Computed values

| compound | symmetry | system | functional | remark | result |
|---|---|---|---|---|---|
| initially bare β-Si3N4(10-10), after replacing 2 N by 3 O at 4.5 places per nm² | - | reaction 2 N(surface) + 3 H2O(g) → 3 O(surface) + 2 NH3(g), 1.32 nm² cell | HSE06//r2SCAN+rVV10 | not checked against measurements; a rebuilt layer, which a real surface needn't reach; the slab may be too thin | avg. reaction energy, zero to current coverage -6.36 eV; mean energy change of the reaction on going from 3.0 nm⁻² to this coverage -6.85 eV |
| GeSi$_3$ | P-4m2, tetragonal | As$_{\mathrm{Ge}}$ center, ordered alloy | r2SCAN with HSE06 band edges | may be too deep; only probably shallow; this method missed its lab check | (0/1+) level relative to the valence band maximum 0.89 eV; (0/1+) level's depth below the conduction band minimum 0.04 eV |
| MoO$_2$I$_2$(ads) on B-precovered Mo(110) with an B areal density of 23.2 × 10^14 cm⁻² | - | 1.12 nm² surface supercell | rev-vdW-DF2 | - | nearest surface B distance from adsorbate O 1.38 Å; longest Mo–I bond in the adsorbed species 2.60 Å; longest Mo–O bond in the adsorbed species 1.84 Å |
| Ga in place of one Pt atom 4.6 Å below the Pt(111) surface | - | - | r2SCAN+rVV10 on rescaled rev-vdW-DF2 geometries | the same calculation in rev-vdW-DF2 missed its lab check on pure metals | E$_{form}$(Ga_Pt) with respect to GaH$_3$(g) − 3/2 H$_2$(g) and solid Pt -3.46 eV |
| [Hf(C$_2$H$_2$O$_3$)(OH)$_2$(H$_2$O)$_3$] in aqueous solution | - | pentagonal bipyramidal, singlet, ligand bound by 1 alcohol O and 1 carboxyl O; ligand, in any protonation state: glycolate | ωB97M-V/SMD//B3LYP-D4 with no outer waters | - | Hf charge in Knizia's intrinsic atomic orbital scheme 1.70 e; intrinsic atomic orbital charge on the glycolate ligand -1.22 e; mean IAO charge of the hydroxo ligands -0.50 e; average H2O ligand charge (IAO) 0.18 e; most positive H atomic charge (IAO) 0.441 e |
| gaseous Ga(PH3)⁻ | - | triplet, anion of: (phosphine)gallium | ωB97M-V//ωB97X-D3(BJ) | the singlet is spin-contaminated, so the true gap is probably about twice this | E$_{el}$(S = 0) − E$_{el}$(S = 1) 0.13 eV |
| the gas-phase reaction Ga(iPr)Cl2 → GaHCl2 + propene | - | - | PBE0-D3(BJ) | not checked against measurements | ΔrH(298 K) 121.5 kJ/mol; ΔS$_{rxn}$ at 298 K and 1 bar 160 J/(mol K) |
| gaseous SnF4(py) | - | name: tetrafluoro(pyridine)tin | binary-encounter-Bethe (BEB) theory on Hartree-Fock orbitals with an ωB97M-V threshold | not checked against measurements | total ionization cross section at an incident electron energy of 100 eV 16.5 Å²; total ionization cross section at an incident electron energy of 200 eV 14.4 Å²; total ionization cross section at an incident electron energy of 500 eV 9.07 Å²; total ionization cross section at an incident electron energy of 1000 eV 5.67 Å² |
| low quartz (SiO$_2$) | - | B$_{\mathrm{Si}}$ center, spin-polarized, total moment 2 μB at charge state +1 and 1 μB at charge state 0, not the lowest-energy structure but a metastable one at charge state +1 | HISS | the same atoms are lower as another defect; from an extrapolated curve; such values missed their lab check | lattice relaxation energy in charge state +1, starting from the relaxed structure of charge state 0 1.51 eV; Huang–Rhys factor in charge state +1, starting from the geometry of charge state 0 34 |
| Al(acac)(CH3) adsorbed on Al-terminated θ-CuAl2(001) precovered with 10.9 O per nm² | - | 1.46 nm² cell, acac: acetylacetonate | rev-vdW-DF2 | the surface itself rearranges; the layer rearranges into a lower form than its reference; the layer has a lower arrangement that the search missed; may include a further rebuilding of the surface | internal Al-C bond length of the adsorbate 1.94 Å; maximum C-C bond length within the adsorbate 1.50 Å; internal Al-O bond length of the adsorbate 1.82 Å; internal C-O bond length of the adsorbate 1.30 Å |
| single-layer SnSe$_2$ stacked on single-layer GaSe in the parallel AbbA BcA arrangement | - | site letters run upward, cations lowercase and anions uppercase, layers constrained to equal in-plane lattice constants | rev-vdW-DF2 with spin-orbit coupling | not checked against measurements | valence-band maximum (VBM) energy referenced to the upper vacuum level, at a fraction 0.21 of the path from Γ to K -5.894 eV; fraction of the VBM state localized on layer 1 from the bottom 77 %; fraction of the VBM state localized on layer 2 from the bottom 23 %; M-point conduction-band minimum (CBM) measured from the upper-surface vacuum level -5.404 eV; layer-projected weight of the conduction band minimum (CBM) on layer 1 from the bottom 4 %; layer-projected weight of the conduction band minimum (CBM) on layer 2 from the bottom 96 % |
| AuCu3-type YSn$_3$ | - | - | RPBE | not checked against measurements | (ħω_p)² 51.4 eV² |
| SiH(CH$_3$)$_2$/W(110) | - | - | rev-vdW-DF2 | this method missed its lab check | formation energy E$_f$ with respect to gaseous CH$_4$, SiH$_4$ and H$_2$ -1.35 eV |
| process SnO(g) + e⁻ → Sn(g) + O⁺(g) + 2e⁻ | - | - | PBE0-D3(BJ)//ωB97X-D3(BJ) | not checked against measurements; an atom's spin-orbit lowering may be too small | 0 K thermochemical threshold energy 18.97 eV |
| unsupported 12-cation-layer (101) slab cleaved from ferroelectric o-Hf$_{0.5}$Zr$_{0.5}$O$_2$ (Pca21) | - | P ∥ c, alt. Hf/Zr planes, F⁻ ads. on (+) face, O swapped for F on (−) face, 1 each per 37 Å² | r2SCAN+rVV10 | not checked against measurements | mean metal–ligand bond distance ⟨d⟩ in metal layer 7 numbered from the positive polar face 2.139 Å; mean metal–ligand bond distance ⟨d⟩ in metal layer 8 numbered from the positive polar face 2.138 Å; mean metal–ligand bond distance ⟨d⟩ in metal layer 9 numbered from the positive polar face 2.136 Å; mean metal–ligand bond distance ⟨d⟩ in metal layer 10 numbered from the positive polar face 2.138 Å; mean metal–ligand bond distance ⟨d⟩ in metal layer 11 numbered from the positive polar face 2.136 Å; mean metal–ligand bond distance ⟨d⟩ in metal layer 12 numbered from the positive polar face 2.055 Å |
| Si$_{32}$C$_{16}$O$_{48}$H$_{32}$ model of organosilicate glass (SiCOH) in which one bridge in four is CH$_2$ | - | one triplet O2 molecule, deepest energy well in a single cell, centered 2.33 Å from the closest atom of the undisturbed matrix, with a closest contact of 2.52 Å between O and H | rev-vdW-DF2 on r2SCAN+rVV10 geometries | not checked against measurements; the glass is a bond-switching model; the search can miss sites where the gas takes an electron or reacts | solution energy E$_{sol}$ (gas-phase reference, negative = bound) -0.19 eV |
| (In, Cl) co-doped anatase TiO$_2$ (1 In_Ti + 1 Cl_O in 8 f.u.) | - | lowest-energy config. found, stress σ = 0 | DFT-PBEsol | the same calculation in r2SCAN+rVV10 missed its lab check; functionals give different forms of the anatase cell; these methods wrongly put other TiO2 phases below rutile | ΔE$_{tot}$ w.r.t. the rutile-type phase 40.2 meV per formula unit |
| otherwise clean Si(001)-2×1 with one P atom in the nearest top site of the same kind that isn't bonded to the site | - | reaction SiH2Cl* → SiHCl* + H* (decomposition of an adsorbed fragment; the group's H moves to a surface Si atom that is three or more bonds from its site, and its Si atom bonds to a surface Si atom that is two bonds from its site) at the two atoms of one dimer (Si-SiH2Cl and Si-Cl), surface cell area 2.36 nm² | rev-vdW-DF2//r2SCAN+rVV10 | not checked against measurements; a bare dimer is flat rather than buckled in some state | reaction energy (ΔE$_{rxn}$) -0.38 eV; ΔE$_r$ (product at best site found) -0.83 eV |
| tetragonal P42/nmc ZrO$_2$ with Nb substituting 3.12% of the cation sites and N substituting 1.56% of the anion sites | - | zero pressure, one Zr$_{31}$NbO$_{63}$N SQS | r2SCAN+rVV10 | - | cell volume normalized per cation site 33.57 Å3 |
| rocksalt InTe | - | r2SCAN-relaxed structure | LAK | without dispersion, so weakly bound layers or chains may lie too far apart | Fermi velocity averaged over the Fermi surface 10.8 ×10⁵ m/s |
| fcc-Ir(111)/rs-TaC(001)/fcc-Ir(111) with a 4-atomic-layer TaC film | - | stacking sequence from the bottom, 15:10:15 surface-cell match, coherency strain at most 2.4%, relative azimuthal rotation of close-packed rows between neighbours 4° then 4°, untwinned leads of identical orientation | PBEsol + Landauer transport | the same calculation in r2SCAN missed its lab check on sharp joins of pure metals; an idealized interface | areal resistance 2.99 fΩ m²; R̄ 85.0 %; Landauer conductance per unit cross-sectional area 0.2846 ×10¹⁵ S/m² |
| 2H-WS$_2$ (space group P63/mmc) with Br replacing 1% of the S atoms (3.7×10²⁰ cm⁻³) | - | non-SOC calculation, bulk layered phase, ordered array of charge-neutral dopants, undoped lattice constants from r2SCAN+rVV10 | r2SCAN on r2SCAN+rVV10 geometries | not checked against measurements; its carriers are neither clearly free nor bound | doping-induced valence band edge shift (aligned at the host cores) -0.015 eV; unfolded spectral weight of the valence band maximum 99 %; Br contribution to the valence band maximum 0.1 % |
| electron-impact dissociative attachment of NF$_2$Br gas forming NF$_2$ and Br⁻ | - | - | B2GP-PLYP-D3(BJ)//ωB97X-D3(BJ) | not checked against measurements | 0 K thermochemical threshold energy -2.35 eV |
| gaseous SiF3Br | - | name: bromotrifluorosilane | CCSD(T)//ωB97X-D3(BJ) | not checked against measurements | EA_adiab 0.29 eV; anion VDE 2.66 eV |
| monoclinic HfO2(010) between Mo(110) electrodes | - | model's 7 O atoms bonded to two Hf and two Mo in the monoclinic HfO2(010) in a stack | PBEsol on r2SCAN geometries | atoms' shifts narrowly missed their lab check; one small model of the interface; the shift's zero is unsure by a few tenths of an eV | average initial-state O 1s core-level shift relative to the mean binding energy 3–5.5 Å from the metal in monoclinic HfO$_2$(010) 0.47 eV; lowest initial-state O 1s XPS chemical shift, referenced to the average peak position in monoclinic HfO$_2$(010) between 3 and 5.5 Å from the metal 0.32 eV; maximum initial-state O 1s core-level shift relative to the mean line in monoclinic HfO$_2$(010) at 3 to 5.5 Å from the metal 0.58 eV |
| [Co(CH$_2$N$_5$)$_2$(H$_2$O)$_4$] in aqueous solution | - | octahedral, quartet, ligand bound by 2 ring N; ligand, in any protonation state: 5-aminotetrazolate | B3LYP-D4/C-PCM with no outer waters | - | maximum harmonic vibrational wavenumber 3825 1/cm |
| an isolated pair of neutral Y and La atoms | - | lowest electronic state found, head-on collision, by centre-of-mass energy | scalar-relativistic Hartree-Fock | not checked against measurements | minimum interatomic separation R$_{min}$ in a collision at 3000 eV 0.505 Å |
| reaction RhH(PF$_3$)$_2$(g) + e⁻ → RhH(PF$_3$)⁺(g) + PF$_3$(g) + 2e⁻ | - | - | ωB97M-V//ωB97X-D3(BJ) | not checked against measurements | 0 K thermochemical threshold energy 9.34 eV |
| Ni5Al3 | Cmmm | 0.2 at.% excess Al, with the a axis shorter than b | PBEsol + transition-state theory with r2SCAN vibrations | the same calculation in r2SCAN missed its lab check on diffusion in compounds; a lower path may exist | Arrhenius activation energy of the a-axis net-transport diffusion coefficient (not the tracer one) of Al at 300 °C 3.04 eV; log10 of the mass-transport (non-tracer) diffusion coefficient of Al along the a axis in cm²/s at 100 °C -44.2; log10 of the mass-transport (non-tracer) diffusion coefficient of Al along the a axis in cm²/s at 300 °C -29.9; log10 of the mass-transport (non-tracer) diffusion coefficient of Al along the a axis in cm²/s at 400 °C -25.9 |
| O vacancy near the interfaces of HfO$_2$ over SiO$_2$ on Si(001) | - | 0.3 Å into the Si from interface 1, the upper (001) face of Si against SiO2, total charge 0, reaction: Si-Si + H2 → Si-H + H-Si | DFT-r2SCAN | one path at one site in one model; only H's modes are counted; not checked against measurements | zero-point energy correction to the forward activation energy, with hydrogen -0.041 eV; ΔE$_{ZPE}$‡ (forward, D) -0.029 eV; ZPVE correction to the reverse reaction barrier with H -0.092 eV; ZPE correction to the reverse activation energy (D) -0.065 eV; change in reaction energy due to zero-point energy, for hydrogen 0.051 eV; zero-point vibrational energy (ZPVE) correction to the energy of reaction, deuterium case 0.036 eV |
| gas-phase reaction ScCp3 → ScCp2 + Cp | - | - | a collision-limit estimate on ωB97M(2)//PBE0-D3(BJ) | not checked against measurements | upper-bound log10 k(p→∞) at 200 °C, with k in s⁻¹ -13.5; upper-bound log10 k(p→∞) at 300 °C, with k in s⁻¹ -7.5; upper-bound log10 k(p→∞) at 400 °C, with k in s⁻¹ -3.3 |
| hydroxylated wurtzite ZnO(0001), with 5.6 bridging OH per nm² | - | etch step *Zn + *OH + HBr(g) → *Zn-Br + H2O(g) (HBr turning OH into H2O), 1.08 nm² supercell | r2SCAN+rVV10 | the polar slab has an unscreened field | zero-point energy correction to the reaction energy from separated reactants to separated products 0.09 eV |